{"formula": "Ta₆Si₂O₉N₂", "sg": "P3̄m1, no. 164", "xc": "DFT-PBEsol", "volumetric mass density [g/cc]": 10.14, "energy relative to competing phases [meV/atom]": 125, "D(E_F) [per eV per atom]": 0.12}
{"formula": "CuAsTeSe", "sg": "P2₁/m, no. 11", "xc": "DFT-r2SCAN", "volumetric mass density [g/cc]": 5.91, "energy relative to competing phases [meV/atom]": 77, "cohesive energy of the solid [eV atom⁻¹]": 2.94, "D(E_F) [per eV per atom]": 0.06}
{"formula": "CaSO₄", "sg": "P2₁/c, no. 14", "measured": "CaSO4 (Cmcm): cohesive energy = 2887.8 kJ/mol, or 4.9883 eV per atom (298.15 K, enthalpy of atomisation at 298 K); CaSO4 (anhydrite, Cmcm): density = 2.98 g/cm³ (specific gravity)", "xc": "r2SCAN+rVV10", "volumetric mass density [g/cc]": 2.86, "energy relative to competing phases [meV/atom]": 32, "cohesive energy of the solid [eV atom⁻¹]": 5.19}
{"formula": "Na2Li2Zn15", "sg": "R-3m", "xc": "DFT-r2SCAN", "volumetric mass density [g/cc]": 5.78, "energy relative to competing phases [meV/atom]": 28, "cohesive energy of the solid [eV atom⁻¹]": 1.54, "D(E_F) [per eV per atom]": 0.25}
{"formula": "CsCuPSe₃", "sg": "P2₁/c, no. 14", "xc": "DFT-r2SCAN", "volumetric mass density [g/cc]": 4.39, "energy relative to competing phases [meV/atom]": -31, "cohesive energy of the solid [eV atom⁻¹]": 3.23}
{"formula": "Sn₂Sb₂Se₅", "sg": "P3̄m1, no. 164", "xc": "r2SCAN+rVV10", "volumetric mass density [g/cc]": 5.98, "energy relative to competing phases [meV/atom]": 30, "cohesive energy of the solid [eV atom⁻¹]": 3.24}
{"formula": "MgHf₃S₆", "sg": "C2/m, no. 12", "xc": "r2SCAN+rVV10", "volumetric mass density [g/cc]": 6.27, "energy relative to competing phases [meV/atom]": 49, "cohesive energy of the solid [eV atom⁻¹]": 5.76, "D(E_F) [per eV per atom]": 0.36}
{"formula": "Rb₃Li₄Mg₄H₅F₁₀", "sg": "Cmmm, no. 65", "xc": "r2SCAN+rVV10", "volumetric mass density [g/cc]": 3.22, "energy relative to competing phases [meV/atom]": 39, "cohesive energy of the solid [eV atom⁻¹]": 3.85}
{"formula": "Mg₁₅Ti₂O₁₄NF₄", "sg": "P2/m, no. 10", "xc": "DFT-r2SCAN", "volumetric mass density [g/cc]": 3.67, "energy relative to competing phases [meV/atom]": 26, "cohesive energy of the solid [eV atom⁻¹]": 5.33, "D(E_F) [per eV per atom]": 0.04}
{"formula": "Ag₂Ge₂Sb₂Se₅S", "sg": "Pc, no. 7", "xc": "DFT-r2SCAN", "volumetric mass density [g/cc]": 5.64, "cohesive energy of the solid [eV atom⁻¹]": 3.07}
{"formula": "Pt₂In₂As", "sg": "P3m1, no. 156", "xc": "DFT-r2SCAN", "volumetric mass density [g/cc]": 11.42, "energy relative to competing phases [meV/atom]": 249, "cohesive energy of the solid [eV atom⁻¹]": 4.17, "D(E_F) [per eV per atom]": 0.34}
{"formula": "KAsS₂", "sg": "Cc, no. 9", "xc": "r2SCAN+rVV10", "volumetric mass density [g/cc]": 2.71, "energy relative to competing phases [meV/atom]": -26, "cohesive energy of the solid [eV atom⁻¹]": 3.32}
{"formula": "BaGaO₃", "sg": "Cmcm, no. 63", "xc": "DFT-r2SCAN", "volumetric mass density [g/cc]": 6.15, "energy relative to competing phases [meV/atom]": 183, "cohesive energy of the solid [eV atom⁻¹]": 4.84}
{"formula": "Hf₂N₂Cl", "sg": "P3̄m1, no. 164", "xc": "DFT-r2SCAN", "volumetric mass density [g/cc]": 8.98, "energy relative to competing phases [meV/atom]": 283, "cohesive energy of the solid [eV atom⁻¹]": 6.48, "D(E_F) [per eV per atom]": 0.45}
{"formula": "Sr₃In₄Ga₂As₆", "sg": "P2/m, no. 10", "xc": "DFT-r2SCAN", "volumetric mass density [g/cc]": 5.37, "energy relative to competing phases [meV/atom]": 26, "cohesive energy of the solid [eV atom⁻¹]": 3.30}
{"formula": "Ti₂TaRe₃", "sg": "P3̄m1, no. 164", "xc": "DFT-r2SCAN", "volumetric mass density [g/cc]": 15.02, "energy relative to competing phases [meV/atom]": 10, "cohesive energy of the solid [eV atom⁻¹]": 7.15, "D(E_F) [per eV per atom]": 0.50}